Simulation summary

| Crystal | Symmetry | System | Functional | Mean outward shift of the defect site's first shell of neighbours [Å] | Largest shift of a host atom [Å] |
|---|---|---|---|---|---|
| Hf2ZrSn2Se10 | P-1 | neutral vacancy on the Se sublattice (next to 1 Sn and 2 Zr), 30-site supercell | rVV10 | 0.317 | 0.355 |
| VPd14Ga | P4/mmm | neutral vacancy on the Pd sublattice (site 3 of 5), 32-site supercell | r2SCAN | -0.040 | 0.046 |